DFT results

amorphous multicomponent oxide with In, Ga and Zn cations in a mole ratio of 4:2:3, In atom (with a share of the trapped electrons; neighbours O at 2.09, 2.10 and 2.15 Å; nearest metal In at 2.88 Å; 1.86 Å from the defect) at an O vacancy with one H 2.8 Å away (charge -1; as H on metal; the missing O was bonded to 3 In; the metals nearest to the vacant site are In at 1.9 Å, In at 2.0 Å, In at 2.5 Å, In at 3.1 Å and In at 3.2 Å); LAK ΔSCF on r²SCAN geometries (remark: not checked against measurements; a learned potential made the glass; metals trap two of the electrons, and in HSE06 such forms are almost never as stable as charge +1; without the cell's charged background, about 0.2 eV higher per unit of positive charge); XPS chemical shift ΔE_b of the In 3d level relative to its mean in the defect-free film -0.38 eV
amorphous InGaZnO4 (a-InGaZnO4), O atom (bonded to 2 In and 1 Ga; 2.87 Å from the defect) at an O vacancy with one H 2.3 Å away (charge -1; as H on metal; the missing O was bonded to 1 In and 2 Ga; the metals nearest to the vacant site are Ga at 1.5 Å, Zn at 1.6 Å, Zn at 2.3 Å, Ga at 2.5 Å and Ga at 3.0 Å); DFT-r2SCAN (remark: not checked against measurements; a learned potential made the glass; metals trap two of the electrons, and in HSE06 such forms are almost never as stable as charge +1; without the cell's charged background, about 0.2 eV higher per unit of positive charge; with the core hole its sign may differ); initial-state oxygen 1s core-electron binding energy minus its mean value in the film without defects -0.17 eV; defect-induced initial-state shift in the O 1s binding energy of the same atom -0.36 eV
Al3Ir (P63/mmc, No. 194), freestanding NW (wire axis ∥ [0001], D = 0.98 nm), 38-atom Al28Ir10 repeat unit; RPBE on rescaled r²SCAN geometries (remark: partly reconstructed from the ideal cut; run without spin, though it may be magnetic); N(E_F) 0.574 states/(eV atom)
atomic I adsorbed on Si-terminated tetragonal MoSi2(112) precovered with 1.8 C6H6 per nm², 1.65 nm² cell; rev-vdW-DF2 (remark: this method missed its lab check on clean surfaces; an adsorbed state may be short-lived); E_ads (negative if bound) -2.62 eV
Ti substituting for Co at the coincidence interface of B20 CoSi(001) with O-terminated α-quartz SiO2(0001), one solute atom per 1.54 nm², matched at 8:7 surface cells, rotated by 0°, SiO2 strained by 2.9% and 1.8%; RPBE (remark: not checked against measurements; an idealized interface, with no sites tried inside the SiO2; the partner has distorted; the host has moments that may be an artifact; the interface was relaxed in a higher electronic state); E_seg at the most stable segregation site, relative to a substitutional site in bulk CoSi (negative if bound) -2.77 eV
amorphous multicomponent oxide with In, Ga and Zn cations in a mole ratio of 2:1:2, O atom (bonded to 1 In, 1 Ga and 2 Zn; 3.87 Å from the defect) at interstitial H (charge +1; as a hydroxyl; nearest metals Zn at 2.5 Å, Ga at 2.5 Å, Zn at 2.5 Å, In at 2.7 Å and In at 2.7 Å); HSE06 on r²SCAN geometries (remark: such values missed their lab check; a learned potential made the glass; includes a lasting rearrangement of the glass); ¹⁷O QCC (C_Q) 2.61 MHz
diffusion of the pair of substitutional P and a vacancy on Si sites along the coincidence interface of tetragonal WSi2(110) with Ti-terminated TiN(111), 4:9 coincidence cell, rotation angle 0.2°, TiN strained by 1.2% and 0.4%; RPBE (remark: the same calculation in r2SCAN missed its lab check; an idealized interface); migration activation energy E_a,m parallel to [-111] 2.48 eV; migration barrier in the plane, perpendicular to [-111] 2.48 eV; excess migration barrier over bulk for the easiest direction 1.59 eV; migration barrier in the easiest direction minus the bulk's, plus the segregation energy 0.45 eV
monoclinic zirconium(IV) oxide, Ga incorporated on the Zr sublattice complexed with Ga incorporated on the Zr sublattice (Ga_{Zr}–Ga_{Zr}), net charge 0 e; DFT-r2SCAN; Bader charge of one O atom 5.2 Å from the defect center -1.31 e
(110) CuCl surface, reaction CuBr* → Cu vacancy + CuBr(g) at a top Cu atom (originally bonded to 3 Cl), 1.60 nm² slab cell; rev-vdW-DF2//r²SCAN+rVV10 (remark: not checked against measurements; the whole slab distorted, so it may not be the real surface); energy change on desorption of the etch product 2.59 eV
wurtzite-structure AlN containing 16.7 at.% beryllium and 16.7 at.% zirconium relative to total cations, stress-free, one Al32Be8Zr8N48 SQS, homogeneous ferroelectric reversal along the path through the layered-hexagonal nonpolar reference; HSE06 on r²SCAN+rVV10 geometries; theoretical band gap (at the transition state) 1.54 eV
fluorinated anatase TiO2(101), with 5.2 terminal F and 5.2 bridging F per nm², after adsorbing 0.9 HF per nm², 1.16 nm² slab cell; r²SCAN+rVV10; mean net atomic charge (Bader) of added H with 1 F neighbours 0.73 e; mean H-F bond length for added H bonded to 1 F 0.928 Å
amorphous In-Ga-Zn oxide (In:Ga:Zn = 5:1:3), In atom (bonded to 5 O; 3.94 Å from the defect) at an O vacancy holding one H (charge -1; as H on metal; the missing O was bonded to 4 In; nearest metals In at 1.8 Å, In at 1.9 Å, In at 2.1 Å, In at 2.8 Å and Ga at 3.7 Å); DFT-r2SCAN (remark: such values missed their lab check, which had only other elements; a learned potential made the glass; it may ionize in a larger cell; metals trap two of the electrons, and in HSE06 such forms are almost never as stable as charge +1); quadrupole coupling constant C_Q of ¹¹⁵In -316 MHz; EFG tensor asymmetry 0.39
Tl-doped β-Ga2O3 (C2/m, 1.67% of Ga sites substituted, 6.3×10²⁰ cm⁻³), neutral impurity under periodic boundary conditions, site surrounded by 6 O, site-symmetry group m (C_s), cell held at the undoped r2SCAN lattice, without spin-orbit coupling; LAK on r²SCAN geometries (remark: not checked against measurements; another form is close in energy, and other methods may prefer it); shift of the lowest VBM sublevel (doped − undoped) -0.126 eV; spectral weight carried by the lowest component of the split valence band maximum 13 %; doping shift ΔE_v of the second-lowest-energy component of the split VB edge 0.011 eV; SW of the 2nd-lowest VBM sublevel 85 %
α-cristobalite SiO2 (101) with a trimethylsiloxy grafting density of 2.4 nm⁻² and a surface OH density of 2.4 nm⁻², C atom (in a molecule with no bond to the surface; bonded to 3 C) of intact adsorbed benzaldehyde, surface concentration Γ = 0.61 nm⁻²; PBEsol ΔSCF on r²SCAN+rVV10 geometries (remark: its lab check passed, but had no case like this; one of several forms of this termination; at best metastable, as a reacted form is lower); C 1s BE (vs. E_vac of the adsorbate-free surface, one-point calibration to experiment) 290.29 eV
RhSi (rhodium monosilicide) (Pnma, No. 62), S hopping between interstitial positions, migrating sulfur ejects and replaces a lattice silicon atom, in the [100] direction, where transport is slowest; r²SCAN+rVV10 + harmonic transition-state theory on rescaled r²SCAN geometries and vibrations (remark: not checked against measurements; most of the impurity would be trapped at vacancies, so a measured diffusivity would be lower); log₁₀ D (D in m²/s) at 100 °C -25.1; log₁₀ D (D in m²/s) at 400 °C -16.5; log₁₀ D (D in m²/s) at 800 °C -12.6; activation energy for diffusion from the Arrhenius slope at 400 °C 1.42 eV; log10 of the diffusion pre-exponential factor D_0 (m²/s) at 400 °C -5.8
amorphous InZnO_x (In/Zn = 1/5), O atom (bonded to 4 Zn; 2.72 Å from the defect) at interstitial H (charge -1; as a hydroxyl; nearest metals Zn at 2.4 Å, Zn at 2.4 Å, Zn at 2.4 Å, Zn at 2.6 Å and Zn at 2.7 Å); DFT-r2SCAN (remark: not checked against measurements; a learned potential made the glass; metals trap two of the electrons, and in HSE06 such forms are almost never as stable as charge +1; includes a lasting rearrangement of the glass; without the cell's charged background, about 0.2 eV higher per unit of positive charge; with the core hole its sign may differ); initial-state oxygen 1s core-electron binding energy minus its mean value in the film without defects 0.12 eV; defect-induced initial-state shift in the O 1s binding energy of the same atom 0.12 eV
pristine Cu(111), C atom (in C2H5N; bonded to 2 H and N) of the adsorbed product of the step NMe2* → MeN=CH2* + H* (earlier: NMe2 is adsorbed alone), surface concentration Γ = 1.14 nm⁻²; r²SCAN+rVV10 (remark: the product may have lower forms); interatomic distance between bonded C and H atoms 1.09 Å; interatomic distance between bonded C and N atoms 1.27 Å; vertical offset Δz from the highest non-H atom of the pre-adsorption surface 2.9 Å
gaseous Sb(tBu)Cl2, name: (tert-butyl)dichloroantimony; PBE0-D3(BJ)//ωB97X-D3(BJ) (remark: not checked against measurements); vertical ionisation energy (VIE) 8.83 eV; adiabatic ionization energy (AIE) 8.28 eV; EA_ad 1.45 eV; anion VDE 2.94 eV
O_i near the Al2O3/GaN(0001) interface, 0.0 Å into the GaN from interface 2, the N face, (000-1), of GaN against Al2O3, bonded to 3 Ga at charge +2, bonded to 3 Al at charge -2; DFT-HSE06 (remark: one site in one model; includes a wider rearrangement of the stack; the defect moves or rebonds away from this site; its depth differs with its charge; this method missed its lab check); +2/0 trap level above the GaN valence band edge 1.35 eV; E_CBM(GaN) − ε(+2/0) 1.86 eV; ε(+2/0) − E_VBM, a-Al2O3 2.79 eV; E_c − E(+2/0), amorphous Al2O3 2.65 eV
Ir(C2H4)2(acac) adsorbed on Ir(211) precovered with 1.6 acac per nm², 1.82 nm² cell, acac: acetylacetonate; rev-vdW-DF2 (remark: the layer has a lower arrangement that the search missed; the search may have missed a lower arrangement of the layer); net atoms-in-molecules (AIM) charge of the adsorbate 0.14 e; work-function difference between the surface with and without the adsorbate -0.29 eV; upper end of the adsorbate's harmonic vibrational spectrum 3161 cm^-1
amorphous In-Zn oxide (In:Zn = 2:1), O atom (bonded to 4 In; 3.57 Å from the defect) at interstitial H (charge -1; as a hydroxyl; nearest metals Zn at 2.2 Å, In at 2.3 Å, In at 2.4 Å, In at 2.6 Å and Zn at 2.7 Å); LAK on r²SCAN geometries (remark: such values missed their lab check; a learned potential made the glass; it may ionize in a larger cell; metals trap two of the electrons, and in HSE06 such forms are almost never as stable as charge +1; includes a lasting rearrangement of the glass); ¹⁷O QCC (C_Q) -1.36 MHz
Br-terminated Si(111) (one Br per surface Si atom), etch step (*Si)3SiBr + HF(g) → (*Si)2SiBrF + *SiH (HF breaking the Si-Si back bond), A_cell = 1.15 nm²; transition-state theory on rev-vdW-DF2//r²SCAN+rVV10 (remark: r2SCAN+rVV10 missed its lab check on barriers; a higher saddle may lie on the way; other bonds change too); common logarithm of the rate in s⁻¹ per empty site for crossing the barrier from the gas at 1 Torr and 25 °C -35.0; common logarithm of the rate in s⁻¹ per empty site for crossing the barrier from the gas at 1 Torr and 250 °C -18.8; common logarithm of the rate in s⁻¹ per empty site for crossing the barrier from the gas at 1 Torr and 600 °C -10.1; log10(k/s⁻¹) for barrier crossing from the adsorbed state at 25 °C -28.9; log10(k/s⁻¹) for barrier crossing from the adsorbed state at 250 °C -11.9
near-interfacial H_i defect in an a-La2O3/a-SiO2 stack, 4.0 Å from interface 1 in a-La2O3, bonded to 1 O for q = +2 and to 2 La for q = -1, E_F at the VBM of a-La2O3, relative to H2 molecules; HISS (remark: one site in one model; not converged with the cell's size; its depth differs with its charge; not checked against measurements); formation energy for a defect charge of +2 -5.04 eV
4H-carborundum, S incorporated on the C sublattice complexed with Ti incorporated on the Si sublattice (S_{C}–Ti_{Si}), 4H polytype, charge +1, spin 1/2, on the quasi-cubic site of C and the quasi-cubic site of Si, about Cs symmetry, nucleus: Ti with 4 C at 1.97 to 2.40 Å, 1 S at 2.39 Å and 1 Si at 2.64 Å, part of the defect and with the most spin; PBEsol on HSE06 geometries (remark: not checked against measurements; not fully relaxed); e²qQ/h of ⁴⁷Ti 42.8 MHz
substitutional B at the C site near the interface between SiO2 and the polar faces of 4H-SiC, 4H-SiC(0001) Si-face/SiO2, interface no. 1, 6.4 Å on the semiconductor side; TASK (remark: one site in one model; one charge is only metastable; the same calculation in HSE06 missed its lab check); defect level (+1/0) above E_V of 4H-SiC -0.13 eV
Si2H6 adsorbed on the PF3-precovered Si-terminated Mo3Si(110) surface (3.7 PF3/nm²), slab cell with a surface area of 1.35 nm²; rev-vdW-DF2 (remark: the layer rearranges into a higher form than its reference, and a lower one may exist); d(Si_ads–Mo_surf), shortest 2.63 Å; nearest-neighbour distance from adsorbate Si to surface Si 2.73 Å; d(H_ads–Mo_surf), shortest 1.81 Å; d_max(Si-H) within the adsorbate 1.72 Å; Si–Si bond length in the adsorbate 2.37 Å
3C-SiC (F-43m) containing 1.8×10²¹ cm⁻³ of substitutional In_C (3.7% of the C sublattice), periodic neutral impurities, r2SCAN lattice of the undoped host, spin-orbit coupling neglected; HSE06 on r²SCAN geometries (remark: not checked against measurements; unreliable, as the coarse k-mesh may polarize the carriers falsely; dopant states pin the Fermi level, so the carrier count is an estimate); magnetic moment per impurity atom 1.64 μ_B; In local moment 0.30 μ_B; mag. moment on the atoms bonded to In 0.28 μ_B
Mo(NH2)(PF3)4(ad) → Mo(NH)(PF3)4(ad) + H(ad) on β-Mo2N(001) (Mo/N-terminated); harmonic transition-state theory on r²SCAN+rVV10//rev-vdW-DF2 (remark: the same calculation in rev-vdW-DF2 missed its lab check on barriers; a bond is so stretched that an adsorbate may be little more than its pieces); log10 of the reverse rate constant in s⁻¹ at 300 °C, per site at unit coverages 2.2
β-Si3N4(0001) with 6.0 NH2 and 6.0 NH per nm², reaction N-H* + HfBr4 → N-HfBr3* + HBr (first ligand exchange), 1.50 nm² cell; RPBE//r²SCAN+rVV10 (remark: r2SCAN+rVV10 missed its lab check on barriers; a lower path may exist; the path ends above the lowest product, and the step's own rise may be far lower); overall energy barrier including desorption (largest rise from any state to a later one) 1.13 eV
reaction Zr(C2H4)Br3* → ZrBr3* + C2H4* on Al-terminated D0₂₃-ZrAl3(110); rev-vdW-DF2; breaking Zr-C bond distance at the TS 4.54 Å; ν_imag of the transition state (magnitude, slab frozen) 19 cm^-1; zero-point energy correction to the forward activation energy 0.00 eV
reactant complex of the gas-phase oxidative addition Ru(acac)2(CO) + CH3OH → RuH(CH3O)(acac)2(CO), singlet; acac: acetylacetonate; PBE0-D3(BJ)//ωB97X-D3(BJ) (remark: not checked against measurements); ΔH_298 with respect to the isolated reactants -72.1 kJ mol⁻¹
AlN(10-10) slab with each top Al terminated by a single NH2 and each top N by a single H, N atom (bonded to 2 C and Hf; accepting an H bond from N; one of 3 alike) of intact adsorbed Hf(NMe2)4, surface concentration Γ = 1.08 nm⁻²; HSE06 ΔSCF on r²SCAN+rVV10 geometries (remark: its lab check passed, but had no case like this); N 1s BE (vs. E_vac of the adsorbate-free surface, one-point calibration to experiment) 401.55 eV; N 1s chemical shift referenced to the substrate's own N 1s line 0.61 eV